DFT results

formula, symmetry, theory, result, experiment
Nb3In, "Fm-3m, no. 225", r2SCAN, magnetization M 0.00 μB/atom, -
Rb3AgPdO4, "Cmcm, no. 63", HSE06, calculated band-gap energy 2.25 eV, -
matlockite-type CaHBr, -, rev-vdW-DF2, mass per unit volume 3.47 g/cc; formation energy with respect to competing phases -40 meV atom⁻¹, density 3.41 g/cm³ (PbFCl type)
Li3Tl2, "I4/mmm, no. 139", r2SCAN, magnetization M 0.00 μB/atom, -